1. LaOS (No. 64): r²SCAN+rVV10 net spin moment 0.00 μB/atom
2. CdFeO₃ (No. 146): r²SCAN calculated density 6.33 g/cc, decomposition energy ΔE_d (compound minus competing phases) 5 meV/atom, cohesive energy 4.20 eV atom⁻¹
3. La₃BN₄ (No. 36): r²SCANh volume per atom 15.4 Å3/atom
4. CuMnBr₄ (No. 13): r²SCAN+U+rVV10 largest atom-resolved magnetic moment 4.49 Bohr magnetons, saturation magnetisation μ_0M_s 0.32 T, lowest energy among non-FM spin configurations, referenced to FM 14 meV per magnetic atom
5. LiCoF₄ (No. 14), element: Co: PBEsol+U+V mean U_LR 5.67 eV, average metal–ligand intersite Hubbard V from linear response 0.98 eV, d-state share of the valence band edge calculated with PBEsol+U+V 18 %
6. CsLiHgS₂ (No. 67): r²SCAN calculated density 5.13 g/cc, cohesive energy 2.74 eV atom⁻¹
7. CuC3NH4I (P-1): r²SCAN+rVV10 net spin moment 0.00 μB/atom
8. ZrMn₆Ga₂Ge₄ (No. 191): r²SCAN net spin moment 0.99 μB/atom
9. AgNiF₃ (No. 62): r²SCAN+U calculated density 6.11 g/cc, decomposition energy ΔE_d (compound minus competing phases) -8 meV/atom
10. chalcopyrite CuAlSe₂: HSE computed smallest direct gap 2.30 eV [experiment: band gap 2.67 eV (chalcopyrite, 298 K)]
11. Ti₅SiAs₂ (No. 63): r²SCAN calculated density 5.54 g/cc, decomposition energy ΔE_d (compound minus competing phases) 18 meV/atom, cohesive energy 5.15 eV atom⁻¹, density of states at the Fermi energy 0.86 per eV per atom
12. Ni₄RhH₄ (No. 87): r²SCAN (remark: the magnetic order is undecided) largest atom-resolved magnetic moment 0.34 Bohr magnetons, saturation magnetisation μ_0M_s 0.29 T, magnitude of the spin polarisation of the Fermi-level density of states 60 %, lowest energy among non-FM spin configurations, referenced to FM 4 meV per magnetic atom